Simulation summary

According to optB86b-vdW, NbAl2 [P6422] has a mean density of states in a window of roughly ±0.2 eV centred on E_F of 0.808 states/eV per atom. At the DFT-PBEsol level, BeTe [F-43m] (-2.4% uniaxial strain along [110]) shows a computed E_g (direct) of 3.284 eV. When unstrained BeTe (zinc blende, F-43m) is measured, the smallest direct gap is 4.1 eV (300 K, optical reflection). According to DFT-r2SCAN, Hg1 Pb3 Se2 Te2 [Cmmm, no. 65] ((010) in-plane biaxial strain of +1.2%) has a maximum distance from Te to its first-shell neighbors of 3.252 Å and a relative change in the (010) interplanar spacing of -0.495 %. According to DFT-HSE06, the sodium beryllium zinc phosphide NaBe2Zn2P3 [R3m, no. 160] (R3m-type order, 67% pairs of dissimilar atoms) has a formation energy of -0.33 eV atom⁻¹. At the DFT-r2SCAN level, 21R-silicon carbide (at 4 GPa) shows a harmonic average of the effective mass of holes over crystal directions of 0.610 m_e. Measurements on SiC (4H, P63mc) at ambient pressure find a hole mass of 1 m_e (density-of-states). At the DFT-PBEsol level, the magnesium vanadium oxide MgVO3 [Cmcm, no. 63] (+2.4% biaxial strain in (100), no Poisson relaxation) shows a m_e* of 2.20 m_e. At the DFT (LDA) level, 2H-WTe2 [P63/mmc] (+1.5% uniaxial strain along [11-20]) shows a computed E_g (direct) of 0.897 eV. At the DFT-PBEsol level, the hafnium telluride HfTe [P-6m2, no. 187] shows an atomic volume of 22.7 A^3/atom.